First-principles data

Task: estimate the r²SCAN+rVV10 result for Ca-doped tetragonal (P42/nmc) Hf0.5Zr0.5O2 with Ca on 3.12% of cation sites and compensating vacancies on 1.56% of O sites (ε_xx = ε_yy = -3% referred to the polar phase's (001) plane, this phase's own lowest-energy orientation, one SQS realization, Zr16Hf15CaO63) (remark: not checked against measurements).
Answer: pseudocubic lattice parameter, shortest axis 4.894 Å, intermediate edge length of the pseudocubic cell 5.095 Å and longest edge of the pseudocubic cell 5.227 Å

Q: What does r²SCAN+rVV10 give for Bi-substituted Pbca HfO2 (antipolar orthorhombic), Bi/(all cations) = 12.5%, compensating O vacancy site fraction = 3.12% (cell and ions relaxed to zero stress, single Hf28Bi4O62 SQS cell) (remark: not checked against measurements)?
A: The pseudocubic lattice parameter, shortest axis is 5.071 Å, the intermediate edge length of the pseudocubic cell is 5.116 Å and the longest edge of the pseudocubic cell is 5.253 Å.

Q: What does DFT-PBEsol give for Gd-substituted Pbca ZrO2 (antipolar orthorhombic), Gd/(all cations) = 12.5%, compensating O vacancy site fraction = 3.12% (cell and ions relaxed to zero stress, single Zr28Gd4O62 SQS cell) (remark: not checked against measurements)?
A: The pseudocubic lattice parameter, shortest axis is 5.080 Å, the intermediate edge length of the pseudocubic cell is 5.140 Å and the longest edge of the pseudocubic cell is 5.269 Å.

Q: What does DFT (r2SCAN) give for non-polar orthorhombic (Pbcn) HfO2 with Al on 12.5% of the cation sites and Ta on 12.5% of the cation sites (stress-free, one quasi-random Hf24Al4Ta4O64 cell) (remark: not checked against measurements)?
A: The pseudocubic lattice parameter, shortest axis is 4.832 Å, the intermediate edge length of the pseudocubic cell is 5.137 Å and the longest edge of the pseudocubic cell is 5.673 Å.

Task: estimate the DFT (LDA) result for Ge-alloyed polar Pca2₁ Hf0.5Zr0.5O2 with Ge on 6.25% of cation sites (ε_xx = ε_yy = -1% referred to the polar phase's (111) plane, this phase's own lowest-energy orientation, one SQS realization, Hf15Zr15Ge2O64) (remark: not checked against measurements).
Answer: pseudocubic lattice parameter, shortest axis 4.952 Å, intermediate edge length of the pseudocubic cell 4.981 Å and longest edge of the pseudocubic cell 5.197 Å

Task: estimate the hybrid DFT (HSE06) result for 6.25 cat.% Sr-doped ZrO2 in the m-phase (P21/c) with 3.12% of its O sites vacant for charge balance and the dopants progressively filling adjoining cation layers perpendicular to the b direction of the ferroelectric cell (variable-cell relaxation to zero stress, Zr30Sr2O62 supercell) (remark: not checked against measurements).
Answer: pseudocubic lattice parameter, shortest axis 5.161 Å, intermediate edge length of the pseudocubic cell 5.230 Å and longest edge of the pseudocubic cell 5.338 Å

Q: What does DFT (LDA) give for antipolar orthorhombic (Pbca) ZrO2 with Al on 6.25% of the cation sites and compensating vacancies on 1.56% of the O sites (clamped to the polar phase's (111) plane at -2% biaxial strain, in its own lowest orientation, one quasi-random Zr30Al2O63 cell) (remark: not checked against measurements)?
A: The pseudocubic lattice parameter, shortest axis is 4.962 Å, the intermediate edge length of the pseudocubic cell is 5.002 Å and the longest edge of the pseudocubic cell is 5.139 Å.

Task: estimate the DFT-PBEsol result for m-phase Hf0.5Zr0.5O2 (P21/c) containing lutetium at 3.12% and tantalum at 3.12% of all cations (cell and ions relaxed to zero stress, single Hf15Zr15LuTaO64 SQS cell) (remark: not checked against measurements).
Answer: pseudocubic lattice parameter, shortest axis 5.113 Å, intermediate edge length of the pseudocubic cell 5.194 Å and longest edge of the pseudocubic cell 5.282 Å

Q: What does DFT-PBEsol give for titanium-doped HfO2, antipolar orthorhombic phase (Pbca), dopant concentration 6.25% of cation sites (ε_xx = ε_yy = -1% referred to the polar phase's (111) plane, this phase's own lowest-energy orientation, one SQS realization, Hf30Ti2O64) (remark: not checked against measurements)?
A: The pseudocubic lattice parameter, shortest axis is 4.960 Å, the intermediate edge length of the pseudocubic cell is 5.015 Å and the longest edge of the pseudocubic cell is 5.190 Å.

Q: What does r²SCAN+rVV10 give for Hf0.5Zr0.5O2:Gd,Si (P21/c monoclinic), Gd on 6.25% and Si on 3.12% of cation sites, compensating vacancies on 1.56% of O sites (cell and ions relaxed to zero stress, single Zr15Hf14Gd2SiO63 SQS cell) (remark: not checked against measurements)?
A: The pseudocubic lattice parameter, shortest axis is 5.152 Å, the intermediate edge length of the pseudocubic cell is 5.203 Å and the longest edge of the pseudocubic cell is 5.325 Å.

Q: What does DFT (r2SCAN) give for Y-doped monoclinic Hf0.5Zr0.5O2 (P21/c) with Y on 6.25% of cation sites and charge-compensating vacancies on 1.56% of O sites (ε_xx = ε_yy = -3% referred to the polar phase's (001) plane, this phase's own lowest-energy orientation, one SQS realization, Hf15Zr15Y2O63) (remark: not checked against measurements)?
A: The pseudocubic lattice parameter, shortest axis is 4.915 Å, the intermediate edge length of the pseudocubic cell is 5.120 Å and the longest edge of the pseudocubic cell is 5.464 Å.

Q: What does DFT (LDA) give for Al-doped tetragonal (P42/nmc) Hf0.5Zr0.5O2 with Al on 6.25% of cation sites and compensating vacancies on 1.56% of O sites (ε_xx = ε_yy = -2% referred to the polar phase's (111) plane, this phase's own lowest-energy orientation, one SQS realization, Hf15Zr15Al2O63) (remark: not checked against measurements; the tetragonal cell is distorted, and is tetragonal only on average)?
A: The pseudocubic lattice parameter, shortest axis is 5.019 Å, the intermediate edge length of the pseudocubic cell is 5.035 Å and the longest edge of the pseudocubic cell is 5.121 Å.

Task: estimate the DFT-PBEsol result for Sc-substituted Pbca ZrO2 (antipolar orthorhombic), Sc/(all cations) = 6.25%, compensating O vacancy site fraction = 1.56% (ε_xx = ε_yy = -1% referred to the polar phase's (001) plane, this phase's own lowest-energy orientation, one SQS realization, Zr30Sc2O63) (remark: not checked against measurements).
Answer: pseudocubic lattice parameter, shortest axis 4.999 Å, intermediate edge length of the pseudocubic cell 5.107 Å and longest edge of the pseudocubic cell 5.194 Å

Task: estimate the DFT-PBEsol result for Ce-alloyed polar Pca2₁ ZrO2 with Ce on 6.25% of cation sites (ε_xx = ε_yy = +1% referred to the polar phase's (001) plane, this phase's own lowest-energy orientation, one SQS realization, Zr30Ce2O64) (remark: not checked against measurements).
Answer: pseudocubic lattice parameter, shortest axis 5.047 Å, intermediate edge length of the pseudocubic cell 5.128 Å and longest edge of the pseudocubic cell 5.326 Å

Task: estimate the DFT (r2SCAN) result for tetragonal (P42/nmc) Hf0.5Zr0.5O2 with Ga on 6.25% of the cation sites and compensating vacancies on 1.56% of the O sites (clamped to the polar phase's (001) plane at -1% biaxial strain, in its own lowest orientation, one quasi-random Hf15Zr15Ga2O63 cell) (remark: not checked against measurements; the tetragonal cell has distorted in this method).
Answer: pseudocubic lattice parameter, shortest axis 4.988 Å, intermediate edge length of the pseudocubic cell 5.105 Å and longest edge of the pseudocubic cell 5.211 Å

Q: What does DFT-PBEsol give for Sn-doped monoclinic HfO2 (P21/c) with 37.5% of cation sites substituted (cell and ions relaxed to zero stress, single Hf20Sn12O64 SQS cell) (remark: not checked against measurements; the monoclinic phase is strongly distorted)?
A: The pseudocubic lattice parameter, shortest axis is 5.046 Å, the intermediate edge length of the pseudocubic cell is 5.133 Å and the longest edge of the pseudocubic cell is 5.436 Å.